With DFT (LDA), we obtain for AgAl3 in P63/mmc (on the lattice of RuAl3) a density of states within about 0.2 eV of the Fermi level of 0.438 states/eV per atom.
With DFT (LDA), we obtain for cubic ZnPtTaLi in F-43m, No. 216 a lowest optical phonon at the zone centre (negative if imaginary) of 165.7 cm⁻¹.
With MACE-MPA-0 (machine-learned potential), we obtain for tetragonal Al$_4$Co$_5$Ge in P4/mmm, No. 123 a bulk modulus of 192 GPa.
With DFT-PBEsol, we obtain for monoclinic NiCoFe$_5$ in Cm, No. 8 (-3% biaxial strain in the (100) plane) a density of states within about 0.2 eV of the Fermi level of 0.996 states/eV per atom, a spin polarisation near the Fermi level of -41.33 %, a largest spin moment on one atom of 2.523 μB, an energy relative to the unstrained cell of 19.93 meV/atom and a mean in-plane stress, positive in tension of -9.174 GPa.
Calculations on rhombohedral CoAg$_2$Ru$_2$ in R3m, No. 160 with BEEF-vdW (remark: doubtful: it includes the strain energy of another functional's geometry) yield a formation energy of 0.31 eV per atom.
With GW (G₀W₀@r2SCAN), we obtain for rhombohedral AsNi$_2$GaO$_6$ in R3, No. 146 (on the lattice of SbNi2GaO6) a calculated smallest direct gap of 2.016 eV.
With DFT-HSE06, we obtain for rhombohedral WNb$_2$TaC$_4$ in R3m, No. 160 (R3m order with 20% unlike pairs) a calculated band gap of 0.00 eV.
Calculations on monoclinic AgNa$_5$As$_2$S$_8$ in Pm, No. 6 (+1.5% uniaxial strain along [010]) with DFT-r2SCAN (remark: doubtful) yield an electron effective mass of 0.45 electron masses.
With optB88-vdW, we obtain for rhombohedral Co$_3$PO$_7$ in R3m, No. 160 (remark: not the ground state) a spin polarisation near the Fermi level of -2.23 % and a largest spin moment on one atom of 0.478 μB.
Calculations on tetragonal BeLiNaGeSe$_4$ in I-4, No. 82 (-1% uniaxial strain along [001]) with revTPSS yield an electron effective mass of 0.68 electron masses.
Calculations on orthorhombic Zn$_4$HgS$_3$Se$_2$ in Imm2, No. 44 (+2.4% biaxial strain in the (100) plane, other dimensions held) with PET-OMat-S (machine-learned potential) yield an energy relative to the unstrained cell of 10.89 meV/atom and a mean in-plane stress, positive in tension of 3.022 GPa.
With DFT-PBEsol, we obtain for hexagonal Pd$_5$Co in P-62m, No. 189 (spins parallel) a density of states within about 0.4 eV of the Fermi level of 1.402 states/eV per atom, a spin polarisation near the Fermi level of -52.19 % and a largest spin moment on one atom of 2.169 μB.
Calculations on cubic HfSe$_2$ in Pa-3, No. 205 with rev-vdW-DF2 yield a bulk modulus of 91 GPa.
With PET-MAD-S 1.6 (machine-learned potential), we obtain for trigonal WAlInS$_6$ in P-31c, No. 163 an elastic constant C44 of 25.86 GPa, a Poisson's ratio (Hill average) of 0.323, a longitudinal speed of sound in a polycrystal of 5.187 km/s, a transverse speed of sound in a polycrystal of 2.655 km/s and an elastic Debye temperature of 326.1 K.
Calculations on monoclinic C$_{24}$H$_{28}$N$_2$O$_4$ in C2/c, No. 15 (at 1 GPa) with HSE06+D3(BJ) yield a calculated smallest direct gap of 2.279 eV and a hole mass (harmonic mean over directions) of 3.213 m_e.
With PBEsol+D3(BJ), we obtain for monoclinic La$_4$SeS$_3$O$_4$ in Cm, No. 8 (at 4 GPa) a calculated smallest direct gap of 1.753 eV.
Calculations on hexagonal SnTi$_2$ in P6$_3$/mmc, No. 194 with DFT-PBEsol yield a bulk modulus of 125 GPa.
Calculations on tetragonal Cu$_3$Pt$_2$Co$_2$ in I4mm, No. 107 with PET-OMat-S (machine-learned potential) yield a bulk modulus of 169 GPa.
With vdW-DF-C09, we obtain for tetragonal NbRb$_3$O$_4$ in I-42m, No. 121 (+4.5% biaxial strain in the (100) plane, other dimensions held) a calculated band gap of 3.09 eV.
With DFT-PBEsol, we obtain for tetragonal AlFeGe in P4$_2$/mmc, No. 131 a bulk modulus of 148 GPa.
With r2SCAN+D3(BJ), we obtain for rhombohedral AlSCl in R3m, No. 160 (-0.8% uniaxial strain along [11-20]) an onset of strong absorption (10 per μm) of 5.602 eV, a reflectance at 589 nm of 11.57 %, a refractive index at 589 nm of 2.031, an extinction coefficient at 589 nm of 0.000, a refractive index at 193 nm of 3.201 and an extinction coefficient at 193 nm of 1.079.
Calculations on tetragonal AuCoTi$_2$ in P4/mmm, No. 123 with DFT-HSE06 yield a density of states within about 0.2 eV of the Fermi level of 0.450 states/eV per atom, a spin polarisation near the Fermi level of 13.15 % and a largest spin moment on one atom of 1.787 μB.
With PET-OMat-S (machine-learned potential), we obtain for monoclinic CuRh$_6$Mg in C2/m, No. 12 a volume of 14.0 Å³ per atom.
With DFT-r2SCAN, we obtain for hexagonal SrHOF in P6$_3$mc, No. 186 (+1.5% shear strain between [1-100] and [11-20]) an electron effective mass of 0.50 electron masses.